DFT-PBEsol predicts that Cd₃BaO₄ (space group Cmmm, #65) has a cell volume per atom of 14.7 A^3/atom.
rev-vdW-DF2 gives Au2ClF3 (space group C2) (remark: doubtful: it includes the strain energy of another functional's geometry) an E_f of -0.69 eV/atom.